Simulation summary

compound	symmetry	system	functional	remark	result
2H-ScCuO2	P63/mmc	-3% uniaxial strain along [1-100], other dimensions held	r2SCAN meta-GGA	-	energy relative to the unstrained structure 8.324 meV per atom; σ (uniaxial, tension positive) -7.128 GPa
Al₃BGaP₅	R3m	+2% isotropic strain within the (0001) plane	r2SCAN meta-GGA	-	energy relative to the unstrained structure 9.328 meV per atom; average in-plane stress (tensile positive) 3.865 GPa
Cd2HgZnSe3S	Pmm2	+2.4% biaxial strain in the (001) plane, other dimensions held	r2SCAN meta-GGA	-	energy relative to the unstrained structure 10.54 meV per atom; average in-plane stress (tensile positive) 2.527 GPa
Al4N3P	P-43m	+2.25% biaxial strain in the (001) plane, other dimensions held	DFT-LDA	-	energy relative to the unstrained structure 13.15 meV per atom; average in-plane stress (tensile positive) 7.461 GPa
CdO₈Sn₃Zn	Cm	uniaxial strain ∥ [010]: +1.5%	PBEsol+D3(BJ)	-	energy relative to the unstrained structure 2.024 meV per atom; σ (uniaxial, tension positive) 3.329 GPa
Sn2HfGeN4	Cm	+2% uniaxial strain along [010]	PET-MAD-S 1.6+D3(BJ) (machine-learned potential)	-	energy relative to the unstrained structure 3.439 meV per atom; σ (uniaxial, tension positive) 3.612 GPa
ordered Zn₀.₅Hg₀.₅S	Pmn2₁	+1.5% isotropic strain within the (001) plane	PET-OMAD-S (machine-learned potential)	-	energy relative to the unstrained structure 2.618 meV per atom; average in-plane stress (tensile positive) 1.276 GPa
Mg₂Pb₃S₅	R3̄m	uniaxially strained by +2% along [11̄00], zero transverse strain	r2SCAN+rVV10	-	energy relative to the unstrained structure 2.742 meV per atom; σ (uniaxial, tension positive) 1.895 GPa
Au	-	uniaxial strain ∥ [001]: -3%	WC	doubtful: the k-mesh, or the interpolation on it, may be too coarse	energy relative to the unstrained structure 0.432 meV per atom; σ (uniaxial, tension positive) -0.769 GPa
Al₂BaO₄	P6₃22	uniaxial strain ∥ [11̄00]: +1.5%	r2SCAN meta-GGA	-	energy relative to the unstrained structure 1.164 meV per atom; σ (uniaxial, tension positive) 1.658 GPa
MgO	P4₂/mnm	uniaxially strained by -1.5% along [110], zero transverse strain	DFT (PBEsol)	-	energy relative to the unstrained structure 1.670 meV per atom; σ (uniaxial, tension positive) -2.747 GPa
Mg₂O₇V₂	C2/m	-1.5% biaxial strain parallel to (100), zero out-of-plane strain	DFT (PBEsol)	-	energy relative to the unstrained structure 4.399 meV per atom; average in-plane stress (tensile positive) -4.016 GPa